{"formula": "orthorhombic Cs2O4S", "sg": "Pnma, #62", "xc": "r2SCAN meta-GGA", "electron–LO-phonon coupling constant α_e": 3.95, "polaron binding energy E_pol (electron) [meV]": 117, "m*_pol (electron) [m_0]": 1.1, "average energy of the polar longitudinal-optic modes [meV]": 28}
{"formula": "monoclinic Ba2Cu2O3", "sg": "C2/m, #12", "xc": "r2SCAN meta-GGA", "E above hull [meV/atom]": 41, "cohesive energy (E_coh) [eV per atom]": 4.75, "density [g/cm³]": 5.05}
{"formula": "monoclinic Se2Y", "sg": "P2_1/c, #14", "case": "p-type conduction", "xc": "r²SCAN+SOC", "remark": "The undoped crystal's own electrons and holes change the coefficient by 10 μV/K or more up to 10¹⁹ per cm³ at 600 K and up to 10¹⁹ at 900 K, and the second set's often at heavier doping and lower temperature too. Those values hang on the gap, and on giving electrons and holes the same relaxation time. r2SCAN usually makes a gap too narrow. HSE06 gives these bands a gap of 0.54 eV", "peak relaxation-time-normalized power factor at 300 K [×10¹⁰ W/(m K² s)]": 37, "peak relaxation-time-normalized power factor at 600 K [×10¹⁰ W/(m K² s)]": 68, "peak relaxation-time-normalized power factor at 900 K [×10¹⁰ W/(m K² s)]": 93}
{"formula": "Rb2PdSe2", "sg": "Immm", "xc": "r²SCAN+rVV10", "enthalpy of formation [eV per atom]": -1.05}
{"formula": "monoclinic S4Sc3", "sg": "C2/m, #12", "xc": "r2SCAN meta-GGA", "λ_e-ph": 0.27, "relative contribution of the three lowest phonon branches to λ [%]": 13, "critical temperature for superconductivity [K]": 0.00, "T_c^aniso [K]": 0.16, "γ (with electron-phonon mass enhancement) [mJ/(K² mol of formula units)]": 6.4, "total density of states at E_F (spin up + spin down) [per eV per atom]": 0.31}
{"formula": "Zn3InAlO6", "sg": "R3m", "xc": "r2SCAN meta-GGA", "highest polar LO phonon frequency [cm^-1]": 743}
{"formula": "delafossite CuGaO2", "sg": "R-3m, #166", "xc": "r2SCAN meta-GGA", "dE_g/dT at 300 K [meV/K]": -0.36, "energy gap shift due to zero-point motion [meV]": -246, "E_g(300 K) − E_g(static lattice) [meV]": -307, "ΔE_g (0 K → 300 K) [meV]": -61, "isotropic average of the electronic dielectric tensor": 5.50}
{"formula": "monoclinic MgMoO4", "sg": "C2/c, #15", "case": "p-type conduction", "xc": "r²SCAN+SOC", "thermoelectric power at 600 K and a carrier density of 1e+18 cm⁻³ [μV/K]": 691, "thermoelectric power at 600 K and a carrier density of 1e+19 cm⁻³ [μV/K]": 492, "thermoelectric power at 600 K and a carrier density of 1e+20 cm⁻³ [μV/K]": 296, "thermoelectric power at 600 K and a carrier density of 1e+21 cm⁻³ [μV/K]": 119}
{"formula": "tetragonal Cu2F2SSeSr2", "sg": "P4mm, #99", "xc": "r2SCAN meta-GGA", "remark": "without LO-TO splitting", "highest optical phonon frequency at Γ [cm^-1]": 317}
{"formula": "hexagonal GaLa3MnSe7", "sg": "P6_3, #173", "xc": "r²SCAN+rVV10", "single-axis rms displacement u_rms (La, 298 K) [angstrom]": 0.100, "single-axis rms displacement u_rms (Mn, 298 K) [angstrom]": 0.109, "single-axis rms displacement u_rms (Ga, 298 K) [angstrom]": 0.100, "single-axis rms displacement u_rms (Se, 298 K) [angstrom]": 0.098}
{"formula": "rhombohedral Sb2Te3", "sg": "R-3m", "case": "holes", "xc": "r²SCAN+SOC", "remark": "The undoped crystal's own electrons and holes change the coefficient by 10 μV/K or more up to 10¹⁸ per cm³ at 300 K, up to 10¹⁹ at 600 K and up to 10²⁰ at 900 K, and the second set's often at heavier doping and lower temperature too. Those values hang on the gap, and on giving electrons and holes the same relaxation time. r2SCAN usually makes a gap too narrow. HSE06 gives these bands a gap of 0.05 eV", "peak relaxation-time-normalized power factor at 300 K [×10¹⁰ W/(m K² s)]": 22, "peak relaxation-time-normalized power factor at 600 K [×10¹⁰ W/(m K² s)]": 44, "peak relaxation-time-normalized power factor at 900 K [×10¹⁰ W/(m K² s)]": 65}
{"formula": "rhombohedral AgSbTe2", "xc": "r²SCAN+rVV10", "DOS at E_F with SOC [per eV per atom]": 0.25}
{"formula": "rhombohedral AsLaOZn", "sg": "R-3m, #166", "xc": "r2SCAN meta-GGA", "single-axis rms displacement u_rms (La, 0 K) [angstrom]": 0.033, "single-axis rms displacement u_rms (Zn, 0 K) [angstrom]": 0.047, "single-axis rms displacement u_rms (As, 0 K) [angstrom]": 0.040, "single-axis rms displacement u_rms (O, 0 K) [angstrom]": 0.060}
{"formula": "orthorhombic Al2InN3", "sg": "Cmc2_1, #36", "case": "p-type conduction", "xc": "PBEsol on HSE06 bands+SOC", "remark": "Along at least one direction, the mobility isn't converged", "effective DOS at 300 K [×10¹⁹ per cm³]": 7.5, "calculated Seebeck coefficient S at 300 K and 1 × 10¹⁸ cm⁻³ [μV/K]": 590, "modeled maximum power factor at 300 K [μW/(cm K²)]": 16, "clamped-ion dielectric permittivity ε(∞)": 4.80, "total dielectric constant (electronic + ionic)": 9.5, "highest phonon energy ħω_max [meV]": 105}
{"formula": "monoclinic Bi3CuO6", "sg": "P2/m, #10", "xc": "r2SCAN meta-GGA", "remark": "has imaginary modes", "most imaginary phonon frequency [cm^-1]": -112, "largest phonon frequency in the Brillouin zone [cm^-1]": 619, "maximum longitudinal phonon frequency at the Gamma point [cm^-1]": 616}
{"formula": "orthorhombic Al2O6Se", "sg": "Pnnm, #58", "xc": "r2SCAN meta-GGA", "enthalpy of formation [eV per atom]": -2.08}
{"formula": "monoclinic AgAuCl4", "sg": "C2/c, #15", "xc": "r²SCAN and r²SCAN+rVV10", "highest polar LO phonon frequency [cm^-1]": 350}
{"formula": "tetragonal AgCu2Se4Ta", "sg": "P-42m, #111", "case": "n-type carriers", "xc": "r²SCAN+SOC", "peak relaxation-time-normalized power factor at 300 K [×10¹⁰ W/(m K² s)]": 13, "peak relaxation-time-normalized power factor at 600 K [×10¹⁰ W/(m K² s)]": 25, "peak relaxation-time-normalized power factor at 900 K [×10¹⁰ W/(m K² s)]": 31}
{"formula": "cubic GaLaO3", "sg": "Pm-3m, #221", "xc": "r2SCAN meta-GGA", "remark": "has imaginary modes", "most imaginary phonon frequency [cm^-1]": -202, "largest phonon frequency in the Brillouin zone [cm^-1]": 799, "maximum longitudinal phonon frequency at the Gamma point [cm^-1]": 716}
{"formula": "chalcostibite-type CuSbSe2", "case": "p-type conduction", "xc": "r²SCAN+SOC", "remark": "The undoped crystal's own electrons and holes change the coefficient by 10 μV/K or more up to 10¹⁸ per cm³ at 600 K and up to 10²⁰ at 900 K, and the second set's often at heavier doping and lower temperature too. Those values, of which some even have their sign reversed, hang on the gap, and on giving electrons and holes the same relaxation time. r2SCAN usually makes a gap too narrow. HSE06 gives these bands a gap of 1.14 eV", "thermoelectric power at 300 K and a carrier density of 1e+18 cm⁻³ [μV/K]": 619, "thermoelectric power at 300 K and a carrier density of 1e+19 cm⁻³ [μV/K]": 422, "thermoelectric power at 300 K and a carrier density of 1e+20 cm⁻³ [μV/K]": 232, "thermoelectric power at 300 K and a carrier density of 1e+21 cm⁻³ [μV/K]": 84}
{"formula": "YScGe2O7", "sg": "C2", "case": "electrons", "xc": "HSE06+SOC", "thermoelectric power at 900 K and a carrier density of 1e+18 cm⁻³ [μV/K]": -541, "thermoelectric power at 900 K and a carrier density of 1e+19 cm⁻³ [μV/K]": -344, "thermoelectric power at 900 K and a carrier density of 1e+20 cm⁻³ [μV/K]": -162}
{"formula": "CuScZrSe4", "sg": "Imma", "case": "at 300 K", "xc": "r2SCAN meta-GGA", "cubic anharmonic force as a percentage of the harmonic force at classical thermal displacements": 21, "percent 4-phonon contribution to τ⁻¹ of heat-carrying phonons": 7, "tunnelling contribution as a percentage of thermal conductivity": 6}
{"formula": "monoclinic CrLa2O6", "sg": "C2/c, #15", "case": "p-type conduction", "xc": "HSE06+SOC", "thermoelectric power at 600 K and a carrier density of 1e+18 cm⁻³ [μV/K]": 825, "thermoelectric power at 600 K and a carrier density of 1e+19 cm⁻³ [μV/K]": 627, "thermoelectric power at 600 K and a carrier density of 1e+20 cm⁻³ [μV/K]": 428, "thermoelectric power at 600 K and a carrier density of 1e+21 cm⁻³ [μV/K]": 229}
{"formula": "beta-TaON", "sg": "P21/c", "case": "electrons", "xc": "HSE06+SOC", "thermoelectric power at 600 K and a carrier density of 1e+18 cm⁻³ [μV/K]": -585, "thermoelectric power at 600 K and a carrier density of 1e+19 cm⁻³ [μV/K]": -389, "thermoelectric power at 600 K and a carrier density of 1e+20 cm⁻³ [μV/K]": -207, "thermoelectric power at 600 K and a carrier density of 1e+21 cm⁻³ [μV/K]": -100}
{"formula": "ZnInCrS4", "sg": "Imma", "xc": "r2SCAN meta-GGA", "RMS atomic displacement (Zn, a axis, 298 K) [angstrom]": 0.093, "rms displacement of Zn along the b axis at 298 K [angstrom]": 0.102, "rms displacement of Zn along c at 298 K [angstrom]": 0.095, "RMS atomic displacement (In, a axis, 298 K) [angstrom]": 0.098, "rms displacement of In along the b axis at 298 K [angstrom]": 0.087, "rms displacement of In along c at 298 K [angstrom]": 0.096}
{"formula": "orthorhombic AsBaF", "sg": "Cmcm, #63", "xc": "r²SCAN+SOC", "remark": "The undoped crystal's own electrons and holes change the coefficient by 10 μV/K or more up to 10²⁰ per cm³ at 300 K, up to 10²¹ at 600 K and up to 10²¹ at 900 K, and the second set's often at heavier doping and lower temperature too. Those values, of which some even have their sign reversed, hang on the overlap, and on giving electrons and holes the same relaxation time. r2SCAN can close a real gap. HSE06 gives these bands no gap", "undoped electrical conductivity over relaxation time along the a axis at 300 K [×10¹⁸ per Ω m s]": 100, "undoped electrical conductivity over relaxation time along the a axis at 600 K [×10¹⁸ per Ω m s]": 100, "undoped electrical conductivity over relaxation time along the a axis at 900 K [×10¹⁸ per Ω m s]": 100, "undoped conductivity σ along lattice vector b divided by scattering time τ at 300 K [×10¹⁸ per Ω m s]": 0.44, "undoped conductivity σ along lattice vector b divided by scattering time τ at 600 K [×10¹⁸ per Ω m s]": 0.43, "undoped conductivity σ along lattice vector b divided by scattering time τ at 900 K [×10¹⁸ per Ω m s]": 0.43}
{"formula": "RbY2CuS4", "sg": "Cmcm", "xc": "r2SCAN meta-GGA", "largest phonon frequency in the Brillouin zone [cm^-1]": 338, "maximum longitudinal phonon frequency at the Gamma point [cm^-1]": 338, "arithmetic mean of the phonon frequencies [cm^-1]": 178, "first-moment Debye temperature [K]": 341, "largest gap in the vibrational density of states (VDOS) [cm^-1]": 0, "zero-point vibrational energy [meV/atom]": 33.1}
{"formula": "Th3N4", "sg": "R-3m", "xc": "r²SCAN+SOC", "undoped electrical conductivity over relaxation time along the a axis at 900 K [×10¹⁸ per Ω m s]": 0.00070, "undoped electrical conductivity over relaxation time along the c axis at 900 K [×10¹⁸ per Ω m s]": 0.00037}
{"formula": "BiSbTe", "sg": "Pnma", "xc": "r²SCAN+rVV10", "calculated bandgap energy [eV]": 0.00}
{"formula": "CaHf(PO4)2", "sg": "C2/m", "case": "holes", "xc": "HSE06+SOC", "thermoelectric power at 300 K and a carrier density of 1e+18 cm⁻³ [μV/K]": 759, "thermoelectric power at 300 K and a carrier density of 1e+19 cm⁻³ [μV/K]": 560, "thermoelectric power at 300 K and a carrier density of 1e+20 cm⁻³ [μV/K]": 362, "thermoelectric power at 300 K and a carrier density of 1e+21 cm⁻³ [μV/K]": 162}
{"formula": "rhombohedral KP3Zn4", "sg": "R-3m, #166", "case": "p-type conduction", "xc": "r²SCAN+SOC", "remark": "The undoped crystal's own electrons and holes change the coefficient by 10 μV/K or more up to 10¹⁸ per cm³ at 600 K and up to 10¹⁹ at 900 K, and the second set's often at heavier doping and lower temperature too. Those values, of which some even have their sign reversed, hang on the gap, and on giving electrons and holes the same relaxation time. r2SCAN usually makes a gap too narrow. HSE06 gives these bands a gap of 1.17 eV", "thermoelectric power at 900 K and a carrier density of 1e+18 cm⁻³ [μV/K]": -75, "thermoelectric power at 900 K and a carrier density of 1e+19 cm⁻³ [μV/K]": 351, "thermoelectric power at 900 K and a carrier density of 1e+20 cm⁻³ [μV/K]": 241, "thermoelectric power at 900 K and a carrier density of 1e+21 cm⁻³ [μV/K]": 80}
{"formula": "monoclinic Ba2O8Sn3", "sg": "C2/m, #12", "case": "T/K = 300", "xc": "r2SCAN meta-GGA", "median phonon mean free path for heat conduction [nm]": 62, "median group velocity v_g of the heat carriers [km s⁻¹]": 2.6, "thermal-conductivity-weighted median phonon lifetime [ps]": 20}